Calculated properties

Ag5SbTe4 in No. 12
functional: PET-MAD-S 1.6 (machine-learned potential)
average volume per atom: 26.2 Å³ per atom

β-SnSe in Cmcm
functional: DFT-HSE06
electron band mass: 0.18 m_e

CdBeTiSe4 in I-4
functional: DFT (LDA)
formation enthalpy: -0.69 eV/atom

GdCoPbSi2 in No. 39, at 7.5 GPa
functional: DFT-PBEsol
electronic density of states near the Fermi level (within about 0.2 eV): 0.417 states/eV per atom
spin polarization near the Fermi level: -8.43 %
largest local magnetic moment (spin contribution): 6.904 μ_B

MgSnF6 in P4/mmm, P4/mmm order with 67% unlike pairs
functional: HSEsol
remark: doubtful: it includes the strain energy of another functional's geometry
total energy with respect to the Fm-3m-ordered phase: 84.29 meV/atom

NdMgPO in R-3m
functional: MACE-MPA-0 (machine-learned potential)
Voigt–Reuss–Hill shear modulus: 51.06 GPa
VRH Young's modulus: 128.5 GPa
elastic stiffness coefficient c11: 140.0 GPa
elastic stiffness coefficient c12: 60.40 GPa
elastic stiffness coefficient c13: 55.13 GPa
elastic stiffness coefficient c33: 182.2 GPa

Zr3SSe3Te2 in No. 156, (0001) biaxial strain, ε = -1.2%
functional: HSE06+D3(BJ)
electronic density of states near the Fermi level (within about 0.2 eV): 0.136 states/eV per atom

CsCl-type RhAl, (110) biaxial strain, ε = +2%
functional: DFT-PBEsol
average volume per atom: 13.6 Å³ per atom

Fe4B3 in C2/c
functional: DFT-PBEsol
formation enthalpy: -0.39 eV/atom

ordered Cd0.2Hg0.4Zn0.4Se in No. 160, ordered R3m structure with 12% unlike-atom pairs
functional: GAM
remark: doubtful: it includes the strain energy of another functional's geometry
relative energy taking the R3m atomic ordering with 0% unlike-species pairs as zero: -0.091 meV/atom

SiSe2 in Ibam, -1.5% uniaxial strain along [100]
functional: r²SCAN+D3(BJ)
remark: doubtful: it relaxed to a cell whose proportions differ from the given one's by over 8%
electron band mass: 0.68 m_e

Sr2YScPd4Zn4 in No. 12
functional: PET-OMat-S (machine-learned potential)
lowest optical-branch frequency at the BZ center (negative for an imaginary mode): 40.42 cm-1

Mg3Cd2HgTe6 in No. 8
functional: PET-MAD-S 1.6 (machine-learned potential)
remark: without LO-TO splitting
highest optical phonon frequency at Γ: 272 cm-1

LuNi4Ga2Al in No. 166, (10-10) biaxial strain, ε = -1%
functional: DFT-r2SCAN
a-axis length: 4.054 angstrom
c-axis length: 23.09 angstrom
density: 8.819 g cm⁻³
mean nearest-neighbor separation: 2.417 angstrom
shortest bond length from Ga to its first coordination sphere: 2.376 angstrom
distance from gallium to the furthest atom in its first coordination sphere: 3.129 angstrom

Sr2ZrRuO6 in Fm-3m
functional: LDA+U
average volume per atom: 12.6 Å³ per atom

ordered Mg0.5Zn0.5Se0.25Te0.75 in No. 115
functional: DFT-HSE06
average volume per atom: 29.6 Å³ per atom